First-principles data

ωB97X-D3(BJ) predicts that gas-phase silyl group transfer between Al(CH$_3$)$_2$Cl and SiH$_4$ producing Al(SiH$_3$)(CH$_3$)$_2$ and HCl has a reacting Al-Cl bond length in reactant 1 of 2.11 Å, an Al–Cl Mayer bond order in the first reactant (reacting bond) of 1.14, a q(Al) (Hirshfeld, reactant 1) of 0.58 e, a d(H–Si) of the reacting bond in the second reactant of 1.48 Å and a H–Si Mayer bond order in the second reactant (reacting bond) of 0.96. r2SCAN gives F on O's site in amorphous In-Zn oxide (In:Zn = 1:5) (at an O site originally bonded to Zn at 1.96 Å, Zn at 1.98 Å, Zn at 2.00 Å, In at 2.23 Å) (remark: a learned potential made the glass; not checked against measurements; one site in one model; in a larger cell the conduction band may take its electrons) a transition level (+/−) below E$_c$ of -1.23 eV. DD-r²SCAN gives the P$_{\mathrm{O}}$ defect in ZnGaInO$_4$ [P2/m] (ordered cation arrangement, O site bonded to 3 In and 1 Zn at 2.12 Å on average, net magnetization 1 μB (q = +4), 0 μB (q = +3)) (remark: it has rearranged away from the named sites; one charge is never the lowest (negative U); an unsure charge correction; one vibration describes it poorly; such values missed their lab check) a S (q = +4, from the q = +3 geometry) of 58, an effective harmonic phonon energy of the q = +4 potential energy curve in the +4/+3 configuration coordinate diagram of 20 meV, a S (q = +3, from the q = +4 geometry) of 45, an effective harmonic phonon energy of the q = +3 potential energy curve in the +4/+3 configuration coordinate diagram of 20 meV, an emission bandwidth at 0 K for electron capture by a center of charge +4 of 0.33 eV and an emission linewidth at 0 K for hole capture by the +3 charge state of 0.41 eV. PBE0-D3(BJ) predicts that the gas-phase reaction Hf(NMe2)3(OEt) → Hf(NMe2)2(OEt) + NMe2 has a r(Hf-N), leaving ligand, reactant geometry of 2.035 Å, a summed Wiberg-Mayer bond order to the departing ligand of 0.95, a relaxed force constant of the cleaved bond, before cleavage of 303 N/m, a Σq_Bader over the atoms of the leaving ligand, reactant state of -0.60 e and an electronic dissociation energy to unrelaxed fragments of 402 kJ/mol. scalar-relativistic r²SCAN predicts that the isolated neutral V–Ba diatomic system (lowest-lying state found, unrestricted orbitals) has a number of excess majority-spin electrons at a distance of 1.3 Å of 3, a number of excess majority-spin electrons at a distance of 1.4 Å of 3, a number of excess majority-spin electrons at a distance of 1.5 Å of 3, a number of excess majority-spin electrons at a distance of 1.6 Å of 3, a number of excess majority-spin electrons at a distance of 1.8 Å of 5 and a number of excess majority-spin electrons at a distance of 2 Å of 5. rev-vdW-DF2 gives SiCl$_4$ adsorbate on the silicon-terminated (112) face of tetragonal-phase MoSi$_2$ a length of the longest Cl-Si bond within the adsorbed species of 2.04 Å. rev-vdW-DF2 gives the dissociation of CCCC* into CCC* and C* on Ni-terminated δ-Ni$_2$Si(100) (lattice parameters b < a < c) (remark: not checked against measurements) a reaction energy with each species adsorbed separately of 0.84 eV. HSE06 on r²SCAN geometries gives the single Shockley stacking fault (1,3) on (0001) in SiC [P63mc] (4H polytype, Zhdanov numbers counted towards the Si face, repeated every 50 Å) a theoretical band gap reduction of 0.189 eV, a VBM shift relative to the perfect crystal of 0.014 eV, a conduction-band-edge shift with respect to the defect-free crystal, ΔE$_{CBM}$ of -0.175 eV and a theoretical band gap of the unfaulted crystal of 3.139 eV. LAK on r²SCAN geometries predicts that an In atom (neighbours O at 2.09, 2.14, 2.16, 2.17, 2.25 and 2.30 Å; nearest metal Zn at 2.91 Å; 4.92 Å from the defect) at an O vacancy (charge +1; the missing O was bonded to 2 In and 1 Ga; nearest metals In at 2.0 Å, In at 2.1 Å, Ga at 2.8 Å, Zn at 3.7 Å and Ga at 3.8 Å) in a-InGaZnO (In:Ga:Zn = 2:1:1) (remark: a learned potential made the glass; this form is never the stable one in HSE06) has a s-orbital spin population in the atom's PAW sphere of 0.001 electrons, a p component of the local spin magnetization in the PAW sphere of 0.000 electrons and a d-orbital spin population in the atom's PAW sphere of 0.000 electrons. LC-ωPBE-D3(BJ)/SMD//B3LYP-D4 predicts that the oxidation of the Si–H bond in the silicon cluster model Si(SiH$_3$)$_2$F–H by aqueous H$_2$O$_2$ (3 extra explicit H2O, [etchant] = 1 M, multistep oxidation pathway) (remark: this method missed its lab check) has a ΔG of the reactant complex vs. separated reactants (25 °C) of 22.8 kJ/mol, a ΔG$_{IM}$ relative to the sum of the isolated reactants (adduct intermediate, T = 25 °C) of 39.6 kJ/mol, a ΔG‡ of TS2 measured from the separated reactants at 25 °C (H–O formation with Si–H and O–O scission) of 123.1 kJ/mol and a ΔG$_{PC}$ relative to isolated reactants (T = 25 °C) of -420.4 kJ/mol. In experiments on Pd5B2 (C2/c), the formation enthalpy is -179.3 kJ/mol (Mn5C2 type). r²SCAN+rVV10//rev-vdW-DF2 gives Pd$_5$B$_2$ [C2/c] (remark: not checked against measurements; counts from a falsely ferromagnetic state of an element) an E$_{form}$ of -0.3 eV atom⁻¹. r²SCAN+rVV10 predicts that Zr-substituted Al$_{0.75}$Sc$_{0.25}$N in the zinc blende structure, 6.25% of cation sites, charge-balanced by empty cation sites (2.08% of cation sites) (no applied stress, one SQS realization with cell contents Al$_{32}$Sc$_{12}$Zr$_3$N$_{48}$) has an ECN of Al of 4.0, a d$_{mean}$(Al), bond length of 1.911 Å, an ECN of Sc of 4.0, a d$_{mean}$(Sc), bond length of 2.067 Å, an ECN of Zr of 3.9 and a d$_{mean}$(Zr), bond length of 2.048 Å. r2SCAN gives an Cd-atom interstitial in amorphous SiCN:H film material with hydrogen concentration of 39 at.% (charge +1 e, most stable site in each amorphous cell, cell-averaged) (remark: this method missed its lab check; the glass is a bond-switching model) a d$_{min}$(Cd–X), X = any neighbouring atom of 2.34 Å. HSE06 (relaxed in HSE06) gives an O vacancy in amorphous In-Ga-Zn oxide (In:Ga:Zn = 1:1:2) (162-atom sample no. 1, Fermi level at the conduction band minimum, against ½O2) (remark: a learned potential made the glass; not checked against measurements; corrected for the glass's own relaxation) an E$_{form}$,min + E$_{mig}$ (long-range), charge +2 of 3.75 eV. HISS gives the Sb$_{\mathrm{N}}$ defect in beta-Si$_3$N$_4$ (at the N site with 3 Si neighbors (average distance 1.74 Å), spin moment 1 μB in the +1 charge state and 0 μB in the 0 charge state) (remark: it has rearranged away from the named sites; one charge is never the lowest (negative U); such barriers missed their lab check, and real ones can be far lower) a Marcus activation energy for electron capture by the defect in charge state +1 of 1.83 eV and a Marcus barrier for valence-band hole capture by the 0 charge state of 0.15 eV. PBE0-D3(BJ)//ωB97X-D3(BJ) gives the gas-phase ion-pair formation e⁻ + Al(C5Me5)Me2 → AlMe2⁺ + C5Me5⁻ + e⁻ (remark: not checked against measurements) a thermochemical onset at 0 K of 8.14 eV. r²SCAN+rVV10//rev-vdW-DF2 predicts that the reaction RuCp2* → Ru(cyclo[CCHCHCHCH])(Cp)* + H* on Al-terminated RuAl(100) (remark: the same calculation in rev-vdW-DF2 missed its lab check; the barrier may be too low, as DFT didn't follow the whole path) has an activation energy from the adsorbed reactant of 1.03 eV and an apparent activation barrier, referenced to the gas-phase reactant of 0.41 eV. HSE06-D3(BJ)//r²SCAN+rVV10 predicts that the reaction Al* + F* + Ga(NMe2)3(g) → Al(NMe2)* + GaF(NMe2)2(g) at the added Al atom (originally bonded to 5 F) on α-AlF$_3$ (01-12) surface with one additional AlF$_3$ unit on it (lateral cell area of 1.92 nm²) (remark: not checked against measurements) has a reaction energy for uptake of the ligand of -0.37 eV. r²SCAN-D4//ωB97X-D3(BJ) predicts that the gas-phase reaction e + RuH$_4$ → RuH$_3$⁺ + H + 2e with rearrangement of the fragment ion (remark: not checked against measurements) has a thermochemical onset at 0 K of 10.86 eV. LDA gives polar orthorhombic (Pca21) Hf0.5Zr0.5O2 with Al on 6.25% of the cation sites, Sc on 6.25% of the cation sites and compensating vacancies on 3.12% of the O sites (stress-free, one quasi-random Hf14Zr14Al2Sc2O62 cell, lowest unconstrained path found for polarization reversal in 32 formula units) (remark: not checked against measurements; a more distorted form of the stress-free polar phase is lower; its saddle is one of uniform reversal) a switching barrier E$_b$ of 45.7 meV per formula unit. RPBE//r²SCAN+rVV10 gives the etch step (*O)2SiF(OH) + HF(g) + NH3(g) → (*O)SiF2(OH) + *OH + NH3(g) (HF breaking the Si-O back bond, with NH3 as the proton's relay) on amorphous SiO$_2$ surface with 4.1 OH nm⁻² (initial Si site coordination: 1 F at 1.59 Å + 3 O at 1.59/1.61/1.63 Å, A$_{cell}$ = 1.45 nm²) (remark: not checked against measurements; a better way to the gas may need less; one patch of a glass that a learned potential made; one site of one small amorphous model; the reference surface relaxed to a lower form; the surface is metastable, as it has a lower form) an energy change on desorption of the gaseous product of 0.36 eV. LAK on r²SCAN geometries gives SiGe:C (F-43m, N_C = 8.7×10²⁰ cm⁻³, 3.7% of Si sites) (ordered alloy, periodic dopants in charge state q = 0, undoped lattice parameters from r2SCAN, w/o SOC) (remark: not checked against measurements) a no. of free carriers per dopant (host conduction or valence band) of 0.00. RPBE//rev-vdW-DF2 predicts that the reaction Cu(dmap)2* → Cu(CH3N(CH3)CH2CH(CH2)O)(dmap)* + H* on Al-terminated θ-CuAl2(001) precovered with 1.1 dmap per nm² (1.83 nm² cell, dmap: 1-dimethylamino-2-propoxide) (remark: the surface itself rearranges; it binds differently on the clean surface) has a transition-state destabilisation relative to the clean surface, both energies referenced to the gas (positive = less stable) of 1.03 eV. HSE06 + Boltzmann transport with a constant mean free path predicts that Pb$_3$AlZr$_5$ [P6$_3$/mcm] (geometry optimized at the r²SCAN level) (remark: the same calculation in r2SCAN missed its lab check; the mean Hall coefficient's sign depends on the scattering that is assumed; so anisotropic that a polycrystal's value can lie far from the mean) has a low-field Hall coefficient R$_0$ for H ∥ a at T = 295 K of -2.30 ×10⁻¹⁰ m³/C, an ordinary Hall coefficient R$_0$ in the low-field limit (T = 295 K, H ∥ c, negative for electrons) of -1.64 ×10⁻¹⁰ m³/C and a directionally averaged low-field Hall coefficient R$_0$ at T = 295 K of -2.08 ×10⁻¹⁰ m³/C.